Crystal; Symmetry; System; Method; Result
AlV5; #123; -; WC; DOS near EF (about ±0.2 eV) 1.010 states/eV per atom
GeSiW; #22; -; DFT-PBEsol; "DOS near EF (about ±0.2 eV) 0.408 states/eV per atom; modulus of rigidity (Hill average) 102.3 GPa; Young's modulus (Voigt–Reuss–Hill average) 263.8 GPa; free-carrier plasma energy averaged over all directions 3.470 eV; orientationally averaged ρλ figure of merit 18.33 10⁻¹⁶ Ω m²; polycrystalline Poisson's ratio ν (Hill average) 0.290"
Al2CoFe; #225; at 5 GPa; BEEF-vdW; "DOS near EF (about ±0.2 eV) 0.869 states/eV per atom; average Fermi velocity 3.040 10⁵ m/s"
L12 NbRu3; -; (111)-plane biaxial strain: -2.4%; optB88-vdW; "DOS near EF (about ±0.2 eV) 1.099 states/eV per atom; average Fermi velocity 4.872 10⁵ m/s; strain energy per atom 32.91 meV/atom; average in-plane normal stress (+ tensile, − compressive) -15.37 GPa"